DFT results

crystal, symmetry, case, theory, remark, substitution energy E_sub [eV]
hexagonal SrCaNI, P6̄m2, "Br substitutional on I (BrI) (next to 6 Ca), 1-in-8 replacement", r2SCAN, -, -0.78
rhombohedral beryllium telluride, R3̄m, "As substitutional on Te (AsTe), 1-in-26 replacement", r²SCAN+D3(BJ), doubtful, 1.02
cubic K₂LiAlH₆, -, "Ba substitutional on K (BaK), 1-in-8 replacement", LDA, doubtful: it includes the strain energy of another functional's geometry, -0.05
hexagonal YAl₃C₃, P6₃/mmc, "In substitutional on Al (InAl) (3-fold site), 1-in-18 replacement", MACE-MPA-0+D3(BJ) (machine-learned potential), -, 2.97
orthorhombic Ru₂CoAl₃, Fmmm, "Ga substitutional on Al (GaAl) (next to 2 Co and 6 Ru), 1-in-12 replacement", r2SCAN, -, 0.74
D03 triiron aluminide, -, "Ga substitutional on Al (GaAl), 1-in-8 replacement", LDA, doubtful: it includes the strain energy of another functional's geometry, 0.29
tetragonal BeHg₃S₄, I4̄2m, "Bi substitutional on Hg (BiHg) (site 1 of 2), 1-in-24 replacement", r²SCAN+D4, doubtful, 1.00
orthorhombic silicon(IV) oxide, P2₁2₁2₁, "Au substitutional on Si (AuSi) (site 2 of 2), 1-in-16 replacement", LDA, doubtful: it includes the strain energy of another functional's geometry, 11.81
B3 aluminium antimonide, -, "Pb substitutional on Al (PbAl), 1-in-27 replacement", LDA, doubtful: it includes the strain energy of another functional's geometry, 1.30
tetragonal ZrPdAl₅, P4/mmm, "Zn substitutional on Al (ZnAl) (11-fold site), 1-in-20 replacement", PBEsol, -, -0.04
Mo3Se4, R-3, "Cd substituting for Mo, 1 in 12", r2SCAN, -, 1.73
orthorhombic Cu₂CdGeS₂Te₂, Fmm2, "O substitutional on S (OS), 1-in-8 replacement", r2SCAN, -, -0.49
MgP4, P-1, "Pb substituting for P (4-fold site), 1 in 24", r2SCAN, -, 2.04
tetragonal Fr₂PtH₂, I4/mmm, "Pd substitutional on Pt (PdPt), 1-in-5 replacement", r2SCAN, -, 0.39
BaRu4Sb12, Im-3, "Mn substituting for Ru, 1 in 8", PBEsol, -, 0.51
Pt3In2, P63/mmc, "Bi substituting for Pt, 1 in 24", optB88-vdW, doubtful: it includes the strain energy of another functional's geometry, 2.03